Simulation summary

With r²SCAN+rVV10 on r²SCAN geometries, we obtain for brittle cleavage parallel to the (100) crystallographic plane of Al1 N1 (F-43m) (for a stepped cleave in a cell measuring 6.18 by 6.18 Å) (remark: not checked against measurements; may depend on the slab's thickness) a relaxed W_sep (two-surface total, lowest-energy r2SCAN geometry found) of 8.40 J/m2.